TaC (Fm-3m), Y migration by the vacancy mechanism, on Ta's site, paired with a vacancy of Ta
functional: RPBE on r²SCAN geometries
remark: not checked against measurements
impurity–vacancy binding energy (positive if attractive): -0.06 eV

AlOs (Pm3̄m), vacancy-assisted molybdenum migration, starting from Mo_Os + V_Os, lowest-energy pair with Mo moved to the Al site
functional: RPBE on r²SCAN geometries
remark: not checked against measurements; the host rearranges differently round the pair and the lone vacancy
impurity–vacancy binding energy (positive if attractive): 0.43 eV

IrAl (Pm-3m), Re migration by the vacancy mechanism, on Al's site, paired with a vacancy of Al
functional: optB86b-vdW on r²SCAN geometries
remark: not checked against measurements
impurity–vacancy binding energy (positive if attractive): 0.15 eV

hafnium nitride (Fm3̄m), vacancy-assisted osmium migration, on the Hf sublattice, in a pair with one Hf vacancy
functional: PBEsol on r²SCAN geometries
remark: not checked against measurements
impurity–vacancy binding energy (positive if attractive): 0.49 eV

niobium trialuminide (I4/mmm), vacancy-assisted titanium migration, on the Al sublattice, in a pair with one Al vacancy
functional: optB86b-vdW on r²SCAN geometries
remark: not checked against measurements
impurity–vacancy binding energy (positive if attractive): 0.20 eV

niobium disilicide (P6₂22), vacancy-assisted tungsten migration, on the Nb sublattice, in a pair with one Nb vacancy
functional: RPBE on r²SCAN geometries
remark: not checked against measurements
impurity–vacancy binding energy (positive if attractive): 0.20 eV

Ti₂CN (I4₁/amd), vacancy-assisted magnesium migration, ordered alloy, substitutional on the Ti site, paired with a Ti vacancy
functional: DFT-r2SCAN
remark: not checked against measurements
impurity–vacancy binding energy (positive if attractive): -0.06 eV

zirconium disilicide (Cmcm), vacancy-assisted chromium migration, replacing Zr, paired with a vacancy on the Zr sublattice, axis lengths c < a < b
functional: RPBE on r²SCAN geometries
remark: not checked against measurements; may not be converged with the cell's size
impurity–vacancy binding energy (positive if attractive): 0.14 eV

dititanium nitride (P4₂/mnm), vacancy-assisted lanthanum migration, on the Ti sublattice, in a pair with one Ti vacancy
functional: optB86b-vdW on r²SCAN geometries
remark: not checked against measurements; the host rearranges differently round the pair and the lone vacancy
impurity–vacancy binding energy (positive if attractive): 1.95 eV

ditantalum nitride (P3̄1m), vacancy-assisted gallium migration, on the Ta sublattice, in a pair with one Ta vacancy
functional: DFT-r2SCAN
remark: not checked against measurements
impurity–vacancy binding energy (positive if attractive): 0.70 eV

platinum dialuminide (Fm3̄m), vacancy-assisted nickel migration, on the Al sublattice, in a pair with one Al vacancy
functional: optB86b-vdW on r²SCAN geometries
remark: not checked against measurements
impurity–vacancy binding energy (positive if attractive): 0.24 eV

TiSi2 (Cmcm), Al migration by the vacancy mechanism, on Si's site, paired with a vacancy of Si, axes a < c < b
functional: DFT-r2SCAN
remark: not checked against measurements
impurity–vacancy binding energy (positive if attractive): -0.07 eV

tantalum disilicide (P6₂22), vacancy-assisted yttrium migration, on the Ta sublattice, in a pair with one Ta vacancy
functional: optB86b-vdW on r²SCAN geometries
remark: not checked against measurements
impurity–vacancy binding energy (positive if attractive): 0.22 eV

Ru2Al3 (I4/mmm), Be migration by the vacancy mechanism, on Al's site, paired with a vacancy of Al
functional: DFT-r2SCAN
remark: not checked against measurements
impurity–vacancy binding energy (positive if attractive): -0.03 eV

MoP (P-6m2), Ni migration by the vacancy mechanism, on Mo's site, paired with a vacancy of Mo
functional: PBEsol on r²SCAN geometries
remark: not checked against measurements
impurity–vacancy binding energy (positive if attractive): 0.10 eV

palladium silicide (P6̄2m), vacancy-assisted iridium migration, on the Pd sublattice, in a pair with one Pd vacancy
functional: DFT-r2SCAN
remark: not checked against measurements
impurity–vacancy binding energy (positive if attractive): 0.14 eV